{"formula": "4H-SiC", "sg": "P63mc", "case": "B on Si's site, 4H polytype, charge 0, spin 1/2, on the hexagonal site of Si, about Cs symmetry, nucleus: B with 3 C at 1.65 to 1.66 Å, part of the defect, 2.41 Å from the atom with the most spin", "xc": "HSE", "boron-11 quadrupole coupling constant (QCC) [MHz]": 3.81, "nuclear quadrupole coupling asymmetry η": 0.01, "Voronoi spin population of the atom [electrons]": 0.026, "spin-up minus spin-down s occupation in the atom's PAW sphere [electrons]": -0.001, "p-orbital spin population in the atom's PAW sphere [electrons]": 0.003}
{"formula": "zincblende BN", "case": "vacancy on the boron sublattice, charge 0, spin 3/2, about Td symmetry, nucleus: B with 4 N at 1.52 to 1.58 Å, 1.52 Å from the atom with the most spin, mean of 12 alike", "xc": "HSE", "remark": "the sign means little, as η is near 1", "boron-11 quadrupole coupling constant (QCC) [MHz]": -0.31, "nuclear quadrupole coupling asymmetry η": 0.95}
{"formula": "α-quartz SiO2", "case": "hydrogen interstitial neighboring a boron-on-silicon substitution, charge +1, spin 1/2, about C1 symmetry, nucleus: B with 4 O at 1.37 to 1.60 Å, part of the defect, 1.48 Å from the atom with the most spin", "xc": "r2SCAN on HSE06 geometries", "remark": "HSE06, which gave the structure, may spread the hole too far", "boron-11 quadrupole coupling constant (QCC) [MHz]": -1.61, "Voronoi spin population of the atom [electrons]": -0.017}
{"formula": "hexagonal GaN", "case": "interstitial nitrogen neighboring a boron-on-gallium substitution, charge 0, spin 1/2, about Cs symmetry, nucleus: B with 4 N at 1.50 to 1.65 Å, part of the defect, 1.5 Å from the atom with the most spin", "xc": "HSE", "boron-11 quadrupole coupling constant (QCC) [MHz]": -0.53, "nuclear quadrupole coupling asymmetry η": 0.13, "Voronoi spin population of the atom [electrons]": 0.000, "spin-up minus spin-down s occupation in the atom's PAW sphere [electrons]": -0.004, "p-orbital spin population in the atom's PAW sphere [electrons]": -0.013}
{"formula": "zincblende Si0.5Ge0.5", "case": "vacancy on the silicon sublattice neighboring a boron-on-silicon substitution, an ordered alloy, charge 0, spin 1/2, about Cs symmetry, nucleus: B with 4 Ge at 2.07 to 2.18 Å, part of the defect, 6.01 Å from the atom with the most spin", "xc": "HSE", "boron-11 quadrupole coupling constant (QCC) [MHz]": 0.53, "nuclear quadrupole coupling asymmetry η": 0.36, "Voronoi spin population of the atom [electrons]": 0.005, "p-orbital spin population in the atom's PAW sphere [electrons]": 0.003}
{"formula": "β-Si3N4", "case": "carbon-on-nitrogen substitution neighboring a boron-on-silicon substitution, charge -1, spin 1/2, on the N site with 3 Si at a mean 1.73 Å, about Cs symmetry, nucleus: B with 3 N at 1.62 Å and 1 C at 1.64 Å, part of the defect, 1.64 Å from the atom with the most spin", "xc": "HSE", "boron-11 quadrupole coupling constant (QCC) [MHz]": -1.12, "nuclear quadrupole coupling asymmetry η": 0.13, "Voronoi spin population of the atom [electrons]": -0.003, "spin-up minus spin-down s occupation in the atom's PAW sphere [electrons]": -0.005, "p-orbital spin population in the atom's PAW sphere [electrons]": -0.014}
{"formula": "Si2N2O", "sg": "Cmc21", "case": "boron-on-silicon substitution, charge 0, spin 1/2, about C1 symmetry, nucleus: B with 1 O at 1.45 Å and 3 N at 1.56 to 1.70 Å, part of the defect, 1.7 Å from the atom with the most spin", "xc": "r2SCAN on HSE06 geometries", "boron-11 quadrupole coupling constant (QCC) [MHz]": 1.21, "Voronoi spin population of the atom [electrons]": -0.016}
{"formula": "diamond cubic Si", "case": "substitutional nitrogen neighboring substitutional boron, charge -1, spin 1/2, about C3v symmetry, nucleus: B with 3 Si at 2.01 Å, part of the defect and with the most spin", "xc": "r2SCAN on HSE06 geometries", "remark": "sensitive to the k-mesh", "boron-11 quadrupole coupling constant (QCC) [MHz]": 2.48, "Voronoi spin population of the atom [electrons]": 0.404}
{"formula": "monoclinic HfO2", "case": "boron-on-hafnium substitution, charge 0, spin 1/2, about C1 symmetry, nucleus: B with 3 O at 1.37 to 1.40 Å and 1 Hf at 2.54 Å, part of the defect, 3.39 Å from the atom with the most spin", "xc": "r2SCAN on HSE06 geometries", "boron-11 quadrupole coupling constant (QCC) [MHz]": 3.45, "Voronoi spin population of the atom [electrons]": 0.000}